When the orthorhombic SrCrMn2F8 (100) surface [No. 65] (10.5 Å thick film) is calculated with HSEsol (remark: not the ground state), the calculated E_gap is 2.25 eV.
When the triclinic Sn2HgBi2 (001) surface [No. 2] (5.7 Å thick film) is calculated with HSE, the calculated E_gap is 0.00 eV.